With DFT (PBEsol), we obtain for wurtzite-structure GaN with 25% of its cation sites occupied by Sc ((0001) film, ε$_{xx}$ = ε$_{yy}$ = 0%, single SQS cell (Ga$_{36}$Sc$_{12}$N$_{48}$)) (remark: the same calculation in HSE06 missed its lab check) a calculated energy band gap (counting any defect levels) of 2.4 eV.
Calculations on wurtzite-structure GaN with 8.33% of its cation sites occupied by B ((0001) film, ε$_{xx}$ = ε$_{yy}$ = +3%, single SQS cell (Ga$_{44}$B$_4$N$_{48}$)) with HSE06 on r²SCAN+rVV10 geometries (remark: this method missed its lab check) yield a calculated energy band gap (counting any defect levels) of 3.1 eV.
With DD-PBE0 on r²SCAN+rVV10 geometries, we obtain for Ruddlesden-Popper Sr3Ti2O7 with 1 La for Sr and 1 Sc for Ti in 2 formula units (lowest arrangement found, stress-free, space group P1) (remark: not checked against measurements) a calculated energy band gap of 3.5 eV.
With r²SCAN+rVV10, we obtain for t-HfO$_2$:Al (P42/nmc) with 6.25% Al on the cation sublattice and 1.56% charge-compensating V_O on the O sublattice (Hf$_{30}$Al$_2$O$_{63}$ SQS supercell, one configuration, matched to the polar phase's (111) plane at +1% biaxial strain, own lowest-energy orientation) (remark: not checked against measurements; the tetragonal cell is distorted, and is tetragonal only on average) a calculated energy band gap (counting any defect levels) of 4.8 eV.